formula	space group	theory	remark	cell volume per atom [Å³/atom]
NbPt	Pm-3m	MACE-MPA-0 (machine-learned potential)	-	17.4
CaMnO₂	P4/mmm, no. 123	r2SCAN-L	not the ground state	12.0